Cr3Pd2, film, in (110) orientation,, thickness t ≈ 8 Å
functional: HSE06
mean density of states in a window of roughly ±0.2 eV centred on EF: 0.609 states/eV per atom

molybdenum(VI) dichloride dioxide (MoO2Cl2) (No. 26), 2D form, 2L
functional: mTASK
ionization potential (IP): 8.7 eV

K2PtAs2(100) surface (No. 63), 12.6 Å thick film
functional: HISS
calculated E_gap: 0.8 eV

Ga4NbVP2O16 (No. 82)
functional: HSE06+BSE
exciton binding energy (lowest direct state): 3.015 eV
EX (lowest bright state): 4.511 eV

Rh4Cu5 (No. 139), neutral Cu vacancy (next to 4 Cu and 8 Rh), Rh-rich limit, 27-atom supercell
functional: PET-OMat-S (machine-learned potential)
formation energy: 1.5 eV

CaAu2GaGe (No. 129), neutral Ge vacancy, relative to the pure elements, supercell of 30 atoms
functional: PBEsol
formation energy: 1.3 eV

Mn3Al8CdSi (No. 8), long dopant–dopant distance
functional: vdW-DF
remark: doubtful: the moment doesn't fit the electron count, so bands are partly filled on this k-mesh
total magnetization of the cell: 6.906 μ_B
maximum local spin moment: 1.418 μ_B

La4Ni3Sb8 (No. 115), neutral La vacancy (13-fold site), 30-atom host supercell
functional: HSE06
mean density of states in a window of roughly ±0.4 eV centred on EF: 0.403 states/eV per atom

La2NiCuGe4 (No. 5), Pb atom occupying a Ge lattice site (site 2 of 4), 1/16 substitution
functional: r²SCAN
substitutional energy: 0.9 eV

Y6Rh2Al5InGe4 (Amm2)
functional: GAM
remark: doubtful: it includes the strain energy of another functional's geometry
E_f: -0.6 eV per atom

Al2Si2O7 (P21/c), (010) surface, 14.0 Å film
functional: N12-SX
conduction band minimum below the vacuum level: 2.6 eV

Cs2Li3I5(010) surface (No. 12), 9.3 Å thick film
functional: HSE06
average nearest-neighbor distance: 2.947 Å
distance between the top and bottom atomic planes of the slab: 8.421 Å
closest atom–atom distance: 2.631 Å